## Zr in place of one Cu atom 3.6 Å below the Cu(100) surface
rev-vdW-DF2 results
height h of Zr above the top atoms of the bare surface: -3.50 Å
off-site displacement of Zr: 0.06 Å
distance between Zr and the closest Cu atom: 2.61 Å
Zr Bader charge: 1.35 e
maximum host-atom displacement: 0.20 Å